{"formula": "Pm-3m Mg3NF3(100) on F-43m ZnTe(110)", "xc": "r²SCAN+rVV10", "work of separation W_sep [J/m^2]": 0.46, "shortest film–substrate distance [Å]": 2.10, "interface dipole potential step ΔV [eV]": -1.56}
{"formula": "film of tetragonal Pt₃Ge(112) on tetragonal Si₃Ge(112) [diamond structure (110)]", "xc": "r²SCAN+rVV10 with HSE06 band edges", "remark": "this method failed a lab check: a barrier's change between two metals on one substrate", "Schottky barrier to the conduction band [eV]": 0.37, "Schottky barrier to the valence band [eV]": 0.45}
{"formula": "Na as an interstitial at the interface of SiO2 on Si(001), rough model", "case": "1.69×10¹⁴ per cm²", "xc": "DFT (r2SCAN)", "remark": "energies inside the insulator are largely the cost of charging the slab; an idealized interface; this method failed its lab check", "E_rel of an interstitial in bulk Si vs. the main interface site [eV]": 2.42, "ΔE (interface interstitial minus main interface site) [eV]": 0.00, "interstitial site energy in the bulk-like region of SiO₂, referenced to the main interfacial site [eV]": 0.97}
{"formula": "I4/m Zr5Te4(110) on P42/mmc PtS(110)", "xc": "r²SCAN+rVV10", "shortest film–substrate distance [Å]": 2.56, "interface dipole potential step ΔV [eV]": -1.74}